crystal	space group	theory	result
SiSbSe3	R-3	optPBE-vdW	hole mass (harmonic mean over directions) 0.544 m_e; highest zone-centre vibration of the computed cell 516.3 cm⁻¹
KRbMg2As2	P4mm	PBEsol	hole mass (harmonic mean over directions) 0.599 m_e; shear modulus (Hill average) 17.84 GPa; Young's modulus (Hill average) 43.78 GPa; elastic constant C11 66.95 GPa; elastic constant C12 8.46 GPa